the reaction (CH3)2NNH2* → CH3N(CH2)NH2* + H* on Mo(110) precovered with 8.0 Cl per nm², 1.12 nm² cell; harmonic transition-state theory on optB88-vdW//rev-vdW-DF2 (remark: the same calculation in rev-vdW-DF2 missed its lab check on clean surfaces' barriers; the layer rearranges into a higher form than its reference, and a lower one may exist; the barrier may be too high, as the path starts above the reactants' lowest state; may be too fast, as any rise to the separated fragments isn't counted); log10 k_fwd (s⁻¹) at 200 °C: 0.9; log10 k_fwd (s⁻¹) at 300 °C: 2.7; log10 k_fwd (s⁻¹) at 400 °C: 4.0
reaction Ru(CH2CHCHCH2)(PhEt)* + O* → Ru(PhEt)* + CH2CHCHCH2O* on Ru(10-11), PhEt: ethylbenzene; harmonic transition-state theory on RPBE//rev-vdW-DF2 (remark: an adsorbate's ring lies on the surface, and has nearly left its metal; the barrier may be far too high, as the path may not begin at the reactant's lowest pose; an earlier saddle may be higher); log10 k_fwd (s⁻¹ per site, unit coverages) at 200 °C: -9.9; log10 k_fwd (s⁻¹ per site, unit coverages) at 300 °C: -5.7; log10 k_fwd (s⁻¹ per site, unit coverages) at 400 °C: -2.8